Simulation summary

At the transition-state theory on rev-vdW-DF2//r²SCAN+rVV10 level, the reaction O-H* + Hf(MeCp)2Me2 → O-Hf(MeCp)Me2* + MeCpH (Hf(MeCp)2Me2 = dimethylbis(methylcyclopentadienyl)hafnium) on β-Si3N4(0001) with 6.0 OH/nm² and 6.0 NH/nm² (A = 1.50 nm², P = 10 Pa) (remark: this method missed its lab check on sticking probabilities; a lower path may exist; the slab has a lower form; with estimated vibrations) shows a log10 of the rate constant of the reaction from the adsorbed state in s⁻¹ (250 °C) of -2.8. At the transition-state theory on rev-vdW-DF2//r²SCAN+rVV10 level, the reaction [C6H15O3Si]* + Ru(EtCp)(dmpd) → dmpd* + [C6H15O3Si]Ru(EtCp)* (Ru(EtCp)(dmpd) = (2,4-dimethylpentadienyl)(ethylcyclopentadienyl)ruthenium) at a full inhibitor layer of trimethoxy(propyl)silane (bound by Si(nPr)(OMe)3 → SiC6H15O3* + ½ H2; 1.9 per nm²) on bare Ru(0001) (1.57 nm² cell, gas at 10 Pa) (remark: not checked against measurements; from a constrained structure, not a true saddle; with estimated vibrations) shows a log10 of the rate constant of the reaction from the adsorbed state in s⁻¹ (250 °C) of -25.3. According to transition-state theory on HSE06-D3(BJ)//r²SCAN+rVV10, the reaction O-H* + RuCpEt(CO)2 → O-Ru(C5H5)(CO)2* + C2H6 (RuCpEt(CO)2 = dicarbonyl(cyclopentadienyl)(ethyl)ruthenium) on methylated amorphous SiO2 (a model of SiOCH), with 2.8 Si-CH3 and 1.4 OH per nm² (1.45 nm² cell, gas at 10 Pa) (remark: r2SCAN+rVV10 missed its lab check on sticking probabilities; a lower path may exist; one patch of a glass that a learned potential made; the slab may have a lower form; with estimated vibrations) has a log10 of the rate constant of the reaction from the adsorbed state in s⁻¹ (250 °C) of -1.9. At the transition-state theory on rev-vdW-DF2//r²SCAN+rVV10 level, the reaction Mo(CO)6 → Mo(CO)5* + CO* at a full inhibitor layer of methanesulfonic acid (bound by MeSO3H → CH3SO3* + ½ H2; 6.1 per nm²) on bare W(110) (1.48 nm² cell, gas at 10 Pa) (remark: not checked against measurements; from a constrained structure, not a true saddle; with estimated vibrations) shows a log10 of the rate constant of the reaction from the adsorbed state in s⁻¹ (250 °C) of -65.7. According to transition-state theory on rev-vdW-DF2//r²SCAN+rVV10, the reaction triazole → C2H2N3* + H* (by N-H scission; triazole = 1,2,4-triazole) on non-crystalline HfO2 with 6.7 surface OH groups per square nanometer (A = 1.19 nm², P = 10 Pa) (remark: this method missed its lab check on sticking probabilities; one patch of a glass that a learned potential made; with estimated vibrations) has a log10 of the rate constant of the reaction from the adsorbed state in s⁻¹ (250 °C) of 9.9. At the transition-state theory on optB88-vdW//r²SCAN+rVV10 level, the reaction [C4H9S]* + Ru(tmm)(CO)3 → [C4H9S]Ru(tmm)(CO)2* + CO (Ru(tmm)(CO)3 = tricarbonyl(trimethylenemethane)ruthenium) at a full inhibitor layer of butanethiol (bound by BuSH → C4H9S* + ½ H2; 6.1 per nm²) on clean Co(0001) surface (A = 1.47 nm², P = 10 Pa) (remark: not checked against measurements; from a constrained structure, not a true saddle; with estimated vibrations) shows a log10 of the rate constant of the reaction from the adsorbed state in s⁻¹ (250 °C) of -60.4. According to transition-state theory on HSE06-D3(BJ)//r²SCAN+rVV10, the reaction [C4H9S]* + MoCl5 → Cl* + [C4H9S]MoCl4 at a full inhibitor layer of butanethiol (bound by BuSH + OH* → C4H9S* + H2O; 5.6 per nm²), less one molecule per cell, on Cu native-oxide surrogate, Cu2O(100) with 5.6 bridging OH per square nanometer (A = 1.43 nm², P = 10 Pa) (remark: not checked against measurements; from a constrained structure, not a true saddle; its electronic state is in doubt; the products lie above the transition state; with estimated vibrations) has a log10 of the rate constant of the reaction from the adsorbed state in s⁻¹ (400 °C) of 2.7. At the transition-state theory on optB88-vdW//r²SCAN+rVV10 level, the reaction Ta(NMe2)5 → Ta(NMe2)4* + NMe2* (Ta(NMe2)5 = pentakis(dimethylamido)tantalum) on clean Mo(110) surface (A = 1.12 nm², P = 10 Pa) (remark: r2SCAN+rVV10 missed its lab check on sticking probabilities; the adsorbed molecule has a nearly broken bond; the saddle covers only part of the step; with estimated vibrations) shows a log10 of the rate constant of the reaction from the adsorbed state in s⁻¹ (250 °C) of 4.8. According to transition-state theory on optB88-vdW//r²SCAN+rVV10, the reaction [C4H7O]* + Ru(EtCp)2 → EtCp* + [C4H7O]Ru(EtCp)* (Ru(EtCp)2 = bis(ethylcyclopentadienyl)ruthenium) at a full inhibitor layer of butanal (bound by butanal → C4H7O* + ½ H2; 5.6 per nm²) on clean (100)-oriented TiN surface (A = 1.78 nm², P = 10 Pa) (remark: not checked against measurements; a structure isn't fully relaxed; from a constrained structure, not a true saddle; with estimated vibrations) has a log10 of the rate constant of the reaction from the adsorbed state in s⁻¹ (250 °C) of -60.9. According to transition-state theory on optB88-vdW//r²SCAN+rVV10, the reaction [C4H10N]* + MoO2Cl2 → Cl* + [C4H10N]MoO2Cl at a full inhibitor layer of butylamine (bound by BuNH2 + OH* → C4H10N* + H2O; 3.6 per nm²) on non-crystalline Al2O3 with 7.2 surface OH groups per square nanometer (A = 1.11 nm², P = 10 Pa) (remark: not checked against measurements; from a constrained structure, not a true saddle; one patch of a glass that a learned potential made; the slab has a lower form; with estimated vibrations) has a log10 of the rate constant of the reaction from the adsorbed state in s⁻¹ (400 °C) of 1.3. At the transition-state theory on HSE06-D3(BJ)//r²SCAN+rVV10 level, the reaction SiH4 → SiH3* + H* (opening one of the surface's Si-Si bonds) on Si(100)-(2×1), with one Cl on each dimer atom (1.18 nm² cell, gas at 10 Pa) (remark: r2SCAN+rVV10 missed its lab check on sticking probabilities; with estimated vibrations) shows a log10 of the rate constant of the reaction from the adsorbed state in s⁻¹ (250 °C) of -11.2. At the transition-state theory on optB88-vdW//r²SCAN+rVV10 level, the reaction Hf(NMe2)4 → C8H23HfN4* + H* (by C-H scission; Hf(NMe2)4 = tetrakis(dimethylamido)hafnium) at a full inhibitor layer of butylamine (bound by BuNH2 → C4H10N* + ½ H2; 6.1 per nm²) on clean Cu(111) surface (A = 1.48 nm², P = 10 Pa) (remark: not checked against measurements; a surface atom is drawn up, over an unknown barrier; from a constrained structure, not a true saddle; with estimated vibrations) shows a log10 of the rate constant of the reaction from the adsorbed state in s⁻¹ (250 °C) of -30.9. At the transition-state theory on rev-vdW-DF2//r²SCAN+rVV10 level, the reaction [C4H9S]* + Ru(tmm)(CO)3 → [C4H9S]Ru(tmm)(CO)2* + CO (Ru(tmm)(CO)3 = tricarbonyl(trimethylenemethane)ruthenium) at a full inhibitor layer of butanethiol (bound by BuSH + OH* → C4H9S* + H2O; 3.1 per nm²) on amorphous Ta2O5 with 4.7 OH per nm² (1.27 nm² cell, gas at 10 Pa) (remark: not checked against measurements; an unconfirmed saddle; one patch of a glass that a learned potential made; the slab has a lower form; with estimated vibrations) shows a log10 of the rate constant of the reaction from the adsorbed state in s⁻¹ (250 °C) of -6.0. At the transition-state theory on rev-vdW-DF2//r²SCAN+rVV10 level, the reaction O-H* + MoCl5 → O-MoCl4* + HCl at a full inhibitor layer of (dimethylamino)trimethylsilane (bound by SiMe3(NMe2) + H* → SiC3H9* + C2H7N; 2.5 per nm²) on a-Si2N2O (NH2: 1.7 nm⁻², OH: 3.4 nm⁻², NH: 3.4 nm⁻²) (A = 1.18 nm², P = 10 Pa) (remark: not checked against measurements; its edge-sharing tetrahedra may be unusually reactive; one patch of a glass that a learned potential made; the slab has a lower form; with estimated vibrations) shows a log10 of the rate constant of the reaction from the adsorbed state in s⁻¹ (400 °C) of -6.4.